DFT results

Crystal & Space group & Case & Functional & Remark & Result & experiment \\
\hline
HgZnS2 & P3m1 & +3% biaxial strain in the (11-20) plane & Stillinger-Weber (force field) & - & volume 23 Å³/atom & - \\
Cd2SbCl & R-3m, #166 & - & PET-OMAD-S (machine-learned potential) & without LO-TO splitting & highest zone-center phonon frequency 135 cm-1 & - \\
Cs2CaV4O12 & P4/mmm, #123 & - & DFT-r2SCAN & - & volume 18 Å³/atom & - \\
fcc tin & - & +2.4% strain applied along the [111] axis & DFT-PBEsol & doubtful: the k-mesh, or the interpolation on it, may be too coarse & lattice constant a 4.738 Å; density 7.419 g/cm³; mean distance to the nearest neighbour 3.309 Å; shortest distance from Sn to its first shell of neighbours 3.309 Å; longest distance from Sn to its first shell of neighbours 3.391 Å; mean transverse strain -1.242 % & unstrained Sn (white (β), I41/amd): density = 7.28 g/cm³ (298 K) \\